AlGaO3 (R32, No. 155) was studied in revPBE (remark: doubtful: it includes the strain energy of another functional's geometry), where its E_f equals -2.24 eV/atom.